With r²SCAN, we obtain for In3Ga4NAs6 (R3m) a calculated energy band gap of 0.00 eV.
With rev-vdW-DF2, we obtain for LiSbO2 (P4/nmm) a mh* (harmonic average over directions) of 0.445 m₀ and a median of the energy distribution of optical transitions of 3.451 eV.